crystal  space group  system  method  remark  result
zinc-blende InP  F-43m  C on P's site next to a vacancy of P, charge +1, spin 1/2, about Cs symmetry, nucleus: P with 4 In at 2.54 to 2.59 Å, 2.54 Å from the atom with the most spin, mean of 2 alike  r2SCAN on HSE06 geometries  this charge is never the stable one  site spin magnetisation (Voronoi-cell integration) 0.030 electrons
Hf on In's site near the interface of amorphous HfO2 on amorphous In2O3  -  3.0 Å into the amorphous In2O3 from interface 1, at a site bonded to 6 O  hybrid DFT (HSE06)  one site in one model; a metastable level; the glass itself may hold the carrier; includes a wider rearrangement of the stack; involves a charge at which the stack's own anions bond to each other; not converged with the cell's size; includes rebonding  mass-weighted displacement ΔQ between charge states +3 and +2 24.0 amu^½ Å
clean β-Ga2O3 (010) surface  -  ordered monolayer of the sulfonic acid C12H26O3S (R-SO3H → RSO3* + H*, R = dodecyl, H* on a surface anion), molecular coverage 2.91 nm⁻², 2 per periodic cell  rev-vdW-DF2  not checked against measurements; the uncoated surface has a lower, rebuilt form  monolayer formation energy per molecule from the uncoated substrate and the vapor (negative values favorable) -3.77 eV; areal reaction energy ΔE/A (uncoated surface and gas as reference, ΔE < 0 favorable) -11.0 eV/nm²
reaction RhH(PF3)4(g) + Al(N(CH3)2)3(g) → RhAl(s) + HN(CH3)2(g) + 4 PF3(g) + 2 CH3NCH2(g) + H2(g)  -  -  RPBE//rev-vdW-DF2  this method missed its lab check, putting depositions too far uphill  reaction energy (electronic) 1.79 eV; thermodynamic driving force as ΔG of reaction at 200 °C, each gas at 1 bar -3.15 eV; thermodynamic driving force as ΔG of reaction at 300 °C, each gas at 1 bar -4.06 eV; thermodynamic driving force as ΔG of reaction at 400 °C, each gas at 1 bar -4.96 eV